First-principles data

Crystal & Case & Method & Remark & Result \\
\hline
P at the [11̄0] Σ19 (116) symmetric tilt grain boundary in bcc Mo & 1 solute atom per 0.61 nm² & r²SCAN & not checked against measurements & energy change on moving the solute from a substitutional site in bulk Mo to the free-surface site where cleavage leaves it -3.10 eV \\
interfacial Ta at coincident Mo(001)/TiN(001) & 1 solute per 0.79 nm², 8:9 surface unit cell match, twist angle 45°, TiN strain -0.7% and -0.7% & r²SCAN & not checked against measurements; an idealized interface, with no sites tried inside the TiN & ΔE_seg^s, bulk Mo substitutional site → Mo fracture surface (negative if segregation is favored) -0.10 eV \\